{"compound": "InF3(01-12)", "system": "ligand transfer F* + HCOOH → HCOO* + HF, which hands HCOO to a top In atom (originally bonded to 6 F), 1.17 nm² cell", "method": "r2SCAN+rVV10", "remark": "the product has a lower form", "zero-point correction to the reaction energy (from the separated reactants to the separated products) [eV]": -0.11}
{"compound": "Cl-terminated (-111) surface of monoclinic HfO2 with 9.2 Cl atoms per nm²", "system": "ligand transfer Cl* + SiI(CH3)3 → I* + SiCl(CH3)3, which hands I to a top Hf atom (originally bonded to 4 O and 3 Cl), simulation cell with a 1.31 nm² cross-section parallel to the surface", "method": "r2SCAN+rVV10", "remark": "a far lower form of the product probably exists; includes the strain of a crowded layer", "zero-point correction to the reaction energy (from the separated reactants to the separated products) [eV]": -0.01}
{"compound": "bare Re(0001)", "system": "reaction ZnEt2 → ZnEt* + Et* (dissociative adsorption), 1.05 nm² cell", "method": "r2SCAN+rVV10", "zero-point correction to the reaction energy (from the separated reactants to the product) [eV]": -0.04}
{"compound": "(10-10) face of α-quartz SiO2 carrying 7.6 vicinal silanol groups per nm²", "system": "etch step (*O)SiF3 + HF(g) → *OH + SiF4(g) (HF breaking the last Si-O back bond, with a neighbouring group of the surface as the proton's relay; once the site has reacted with 2 HF), computational cell spanning 1.31 nm² in the surface plane", "method": "r2SCAN+rVV10", "remark": "other bonds change too", "zero-point correction to the reaction energy (from the separated reactants to the separated products) [eV]": 0.07}
{"compound": "pristine GaSb(110)", "system": "etch step Cl2(g) → Cl (on 1 Ga) + Cl (on 1 Sb) (Cl2 breaking its Cl-Cl bond), computational cell spanning 1.58 nm² in the surface plane", "method": "r2SCAN+rVV10", "zero-point correction to the reaction energy (from the separated reactants to the product) [eV]": 0.02}
{"compound": "Zn2SiO4 glass", "system": "reaction Zn-O + HCl → Zn-Cl + H-O of one molecule with one Zn-O bond, one 3.36 Å bond, chosen for its low-lying saddle point, between the attacked Zn (bonded to 3 O) and the leaving O (bonded to 1 Si and 2 Zn, at 64°, 113° and 139° to the bond)", "method": "r2SCAN+rVV10", "remark": "a learned potential made the glass; other bonds change too; the molecule falls apart with no barrier; the attacked bond doesn't fully break; counted from a lower form of the glass", "zero-point correction to the reaction energy (from the free gas and the empty glass) [eV]": 0.12}
{"compound": "InGaZnO4 glass", "system": "reaction Zn-O + NH3 → Zn-NH2 + H-O of one molecule with one Zn-O bond, at one 1.97 Å bond picked for a low transition state, with the attacked Zn bonded to 5 O, and the leaving O to 2 Zn, 1 Ga and 1 In at angles of 91°, 104° and 148° to the bond", "method": "r2SCAN+rVV10", "remark": "a learned potential made the glass; other bonds change too; the attacked bond doesn't fully break; includes a lasting rearrangement of the glass", "zero-point correction to the reaction energy (from the free gas and the empty glass) [eV]": 0.11}